Calculated properties

## cubic CdS (space group No. 216)
PBEsol results
hole effective mass m_h* harmonically averaged over directions: 0.264 mₑ
G_H: 17.50 GPa
isotropic Young's modulus in the Voigt–Reuss–Hill (VRH) scheme: 47.95 GPa
elastic stiffness coefficient c11: 74.33 GPa
elastic stiffness coefficient c12: 55.07 GPa
expt.: CdS (P63mc): hole mass 0.8 m_e (300 K), Young's modulus 42 GPa; CdS (hexagonal, P63mc): shear modulus 15 GPa (293 K, polycrystal average from single-crystal data)

## YGa2ScN4 (space group No. 65)
MACE-MPA-0 (machine-learned potential) results
formation enthalpy: -0.8 eV per atom

## rock-salt CaSe (space group Fm-3m), +2% biaxial strain in the (001) plane, other dimensions held
PBEsol results
mean NN distance: 2.934 angstrom
minimum first-shell distance around Ca: 2.934 angstrom
maximum distance from Ca to its first-shell neighbors: 2.992 angstrom

## ScInN2 (space group R3m)
r2SCAN+rVV10 results
V/N: 15 Å^3/atom

## PbCdSe2 (space group No. 115)
PBEsol results
hole effective mass m_h* harmonically averaged over directions: 0.635 mₑ

## Al2RhIr (space group No. 123)
PBEsol results
polycrystalline shear wave velocity: 3.077 km/s
Debye temperature Θ_D from the average sound velocity: 432.6 K

## hexagonal GaInO3 (space group No. 194)
PBEsol results
wavenumber of the lowest-lying optical phonon at the Brillouin zone centre (negative if imaginary): 82.20 1/cm
κ_l,avg (300 K): 21.25 W m-1 K-1
lattice thermal conductivity perpendicular to the c axis at room temperature: 21.85 W m-1 K-1
c-axis lattice thermal conductivity at room temperature: 20.06 W m-1 K-1
average κ_L at room temperature (isotopically pure): 21.34 W m-1 K-1

## cubic Rb2Se, biaxially strained by +1.5% in the (001) plane, cell otherwise fixed
LDA results
ΔE vs. the undeformed cell: 2.290 meV atom⁻¹
half-trace of the in-plane stress tensor (compression negative): 0.595 GPa